DFT results

According to revPBE+D3, ordered Al0.5Ga1.5O3 [Cm] has a volume of 10.5 Å³/atom.
According to PBE, FeCo2 [P-3m1] has a volume of 11.3 Å³/atom.
At the PET-OMat-S (machine-learned potential) level, Hf2Sn2TeS3Se4 [P1] shows a volume of 34.4 Å³/atom.
At the r2SCAN level, BaPbCaWO6 [I-4] shows a volume of 14.5 Å³/atom.